When the (101) surface of Sc₅CuZn₄ in P4/mmm, tetragonal (slab thickness = 9.6 Å) is calculated with HSE06, the calculated bandgap energy is 0.00 eV. We ran HSEsol on the (101) surface of BaIr₂As₂ in I4/mmm, tetragonal (slab thickness = 15.4 Å) and found that its calculated bandgap energy is 0.00 eV. We ran WC on the (110) surface of RbCl₂F in P4/mmm, tetragonal (slab thickness = 16.8 Å) and found that its calculated bandgap energy is 2.06 eV. We ran r2SCAN on the (10-10) surface of KNa2 in P63/mmc (6.3 Å film) and found that its calculated bandgap energy is 0.00 eV. When GaSn₂Bi in I4̄2d, tetragonal is calculated with HSE06, the calculated bandgap energy is 0.00 eV. We ran PBEsol on a (112̄0)-oriented film of AgZnGa (~9 Å thick) and found that its calculated bandgap energy is 0.00 eV. When the (110) surface of Y₅IrZn₄ in P4/mmm, tetragonal (slab thickness = 9.9 Å) is calculated with HSE12, the calculated bandgap energy is 0.00 eV. When ordered Cs₀.₂₅Rb₀.₇₅ScS₂ in R3m, rhombohedral is calculated with SG4, the calculated bandgap energy is 1.77 eV. When ordered Cd₀.₂Mg₀.₆Zn₀.₂O in P1, triclinic is calculated with LDA, the calculated bandgap energy is 1.83 eV. We ran r2SCAN+rVV10 on TaMnNi₆ in P4/mmm, tetragonal and found that its calculated bandgap energy is 0.00 eV. We ran HSEsol+SOC on the (112̄0) surface of ordered In₀.₂₅Ga₀.₇₅P₀.₂₅As₀.₇₅ in R3m, rhombohedral (slab thickness = 4.0 Å) and found that its calculated bandgap energy is 2.27 eV. When the (112̄0) surface of ordered Sn₀.₈Ge₀.₂Te in R3̄m, rhombohedral (slab thickness = 8.8 Å) is calculated with HSE06, the calculated bandgap energy is 0.72 eV.